HfTa in P-3m1 by PBE+D3(BJ)-ATM+SOC -> ΔEf 0.24 eV atom⁻¹
PtS₂ (platinum disulfide) in P3̄m1 by PBE+D3(BJ) -> cell parameter a 3.579 Å, c 4.666 Å, theoretical density 8.314 g/cc, mean nearest-neighbour distance 2.392 Å; vs observed: a = 3.537 Å (CdI2 type), density = 7.66 g/cm³ (298 K)
Ge3C in P-4m2 by DFT-r2SCAN -> V/N 17.0 Å³/atom
ordered CsSn₀.₅Ge₀.₅Br₁.₅Cl₁.₅ in Pmmm, +1.5% equibiaxial strain in (001) by DFT-PBEsol -> cell parameter a 5.560 Å, b-axis lattice constant 5.718 Å, c 10.64 Å, theoretical density 3.945 g/cc, mean nearest-neighbour distance 2.937 Å, distance from chlorine to the closest atom in its first coordination shell 2.571 Å
AsIn₂N in P3m1 by DFT-PBE -> V/N 22.3 Å³/atom
ordered AgTa₀.₅Nb₀.₅O₃ in C2 by DFT-PBE -> ΔEf -1.95 eV atom⁻¹
hexagonal Laves phase Fe₂Hf, under 10 GPa pressure by CHGNet 0.3.0 (machine-learned potential) -> V/N 13.4 Å³/atom
CCrMo in I4̄m2 by DFT-PBE -> N(E) within ~0.2 eV of EF 0.682 states/eV per atom
AlNbTe₄ in I222 by optB88-vdW -> calculated electronic band gap 0.46 eV
ordered Si₀.₂₅Ge₀.₇₅ in P6̄m2, +1% axial strain in the [11̄00] direction by AM05 -> V/N 22.4 Å³/atom
N₃NbTi₂ in Immm, +2.25% equibiaxial strain in (001) by DFT-r2SCAN -> longest center-to-vertex distance in the Nb coordination polyhedron 2.203 Å, (001) out-of-plane strain -1.547 %
Li4AsH in I41/a by WC -> V/N 15.0 Å³/atom
AlIn₂N₆Sc₃ in P3m1 by PET-MAD-S 1.6 (machine-learned potential) -> V/N 14.1 Å³/atom
Se in P3121 by DFT (LDA) -> incompressibility 39 GPa; vs observed: bulk modulus = 8.3 GPa (298 K)
TaWCN in P31m by DFT-PBE -> N(E) within ~0.4 eV of EF 0.108 states/eV per atom
Si₈TaTi₃ in Cm by DFT-PBEsol -> ΔEf -0.59 eV atom⁻¹